CuS (C2/m, #12) / r²SCAN / DOS within ~0.2 eV of E$_F$ 0.343 states/eV per atom / mean Fermi velocity ⟨v$_F$⟩ 4.851 10⁵ m/s
Fe$_3$VTa$_2$ (R$\bar{3}$m, #166), +1.5% (0001) biaxial strain / LDA / magnetization M 0.00 μB per atom
Pb2Sn2SeTe3 (C2/m) / r²SCAN / cell volume per atom 32.2 Å³/atom
In$_2$CuSbSe$_2$ (I$\bar{4}$m2, #119), at the lattice parameters of CuIn$_2$AsSe$_2$ / r²SCAN / shear modulus (VRH average) 20.20 GPa / Hill Young's modulus E$_H$ 55.67 GPa / elastic stiffness coefficient c$_{11}$ 115.2 GPa / elastic stiffness coefficient c$_{12}$ 48.28 GPa / elastic stiffness coefficient c$_{13}$ 66.94 GPa / elastic stiffness coefficient c$_{33}$ 88.72 GPa
SnHf$_2$Mg$_2$O$_8$ (C2/m, #12) / OFR2 / effective mass of electrons 0.43 m₀
Cd$_3$Mg$_3$Se$_2$Te$_4$ (P3m1, #156) / MACE-MPA-0 (machine-learned potential) (remark: without LO-TO splitting) / top zone-centre optical mode 280 1/cm
In$_3$AuSb$_2$Te$_2$ (P$\bar{4}$m2, #115) / LDA (remark: doubtful: it includes the strain energy of another functional's geometry) / E$_{form}$ -0.10 eV per atom
NaAlS2 (R3m), on the lattice of AgAlS2 / TASK / computed band gap 4.11 eV
CF$_4$ (Cmc2$_1$, #36), external pressure of 1 GPa / r²SCAN+rVV10 / computed band gap 10.37 eV
Mg4Ce2PtCu (Amm2), +3.38% shear strain between [100] and [010] / GGA-PBEsol / average nearest-neighbor distance 2.781 Å / minimum first-shell coordination distance d$_{min}$ of Ce 2.896 Å / distance from cerium to the furthest atom in its first coordination sphere 3.451 Å
BeKP (P6$_3$/mmc, #194) / r²SCAN / ρ$_{calc}$ 2.106 g/cm3 / average nearest-neighbor distance 2.559 Å / cell length a 3.739 Å / unit-cell parameter c 10.30 Å / average of the 12 shortest interatomic distances from the K site 3.361 Å
C$_{28}$H$_{15}$N$_5$ (P$\bar{1}$, #2) / optB86b-vdW / DOS within ~0.4 eV of E$_F$ 0.104 states/eV per atom